First-principles data

rSCAN gives Sr3Hf3Al16 in C2/m (-3% biaxial strain in the (001) plane) a computed energy gap of 0.0 eV.

r2SCAN+D3(BJ) gives Al2B2N3As in P3m1 a computed energy gap of 0.0 eV.

r2SCAN+D3(BJ) gives ordered MoSe₁.₇₅Te₀.₂₅ in Cm (+2% [001] uniaxial strain, lateral dimensions fixed) a computed energy gap of 0.8 eV.

GFN1-xTB (tight binding) gives W3MoS4Se4 in Pmm2 (at 2 GPa) a computed energy gap of 1.0 eV.

PBE0 gives Ba₂SrTi₃O₉ in Pmm2 (uniaxially strained by +1% along [010]) a computed energy gap of 4.0 eV.

HSE06 hybrid DFT predicts that B1 aluminum nitride has a computed energy gap of 6.0 eV. In experiments on AlN (2H, P63mc), the band gap is 6.2 eV (300 K).

PBE+D3(BJ) predicts that ordered ZnSe₀.₅Te₀.₅ in P3m1 has a computed energy gap of 0.7 eV. When ZnSe0.5Te0.5 (alloy, F-43m) is measured, the band gap is 2.3 eV.

LAK predicts that SnGeCO in P3m1 has a computed energy gap of 0.0 eV.

HSE06 hybrid DFT predicts that SnCdSSe in Pmm2 has a computed energy gap of 0.9 eV.

HSEsol gives ordered GaSe₀.₅S₀.₅ in P-6m2 (at 3 GPa) a computed energy gap of 1.6 eV.

PBE+D3(BJ) predicts that anti-Ruddlesden-Popper Sr₄Sb₂O in I4/mmm (under +4.5% shear between [100] and [001]) has a computed energy gap of 0.9 eV.

DFT (PBEsol) gives Sc₂In₂Al₃N₇ in R3m ((0001) in-plane biaxial strain of -3%) a computed energy gap of 0.5 eV.

DFT (PBE) predicts that PbGe₇ in P3m1 (at 4 GPa) has a computed energy gap of 0.0 eV.

r2SCAN meta-GGA predicts that calcium titanate (CaTiO₃) in P4mm has a computed energy gap of 2.6 eV. Experiment gives CaTiO3 (Pnma) a band gap of 3.5 eV (approximate value).

DFT-LDA predicts that ZrTaNbN₃ in C2/c (uniaxially strained by +0.5% along [001]) has a computed energy gap of 0.0 eV.

rSCAN gives PtRu₃ in R-3m a computed energy gap of 0.0 eV.